- interstitial B near the interface of HfO2/SiO2 on Si(001) (model 2), 0.0 Å into the amorphous SiO2 from interface 3, the second interface of SiO2 with HfO2, bonded to 2 O at charge +3, bonded to 2 Hf + 1 O at charge -1: HISS (remark: one site in one model; shallow levels aren't counted; includes a wider rearrangement of the stack; the defect moves or rebonds away from this site; its depth differs with its charge) stable charge across the gap of Si 1 e
- a regular Si atom (as a self-trapping site) near the interface of SiO2 on Si(110), 4.4 Å into the amorphous SiO2 from interface 1, at a site bonded to 4 O: HISS (remark: one site in one model; shallow levels aren't counted) stable charge across the gap of Si 0.00 e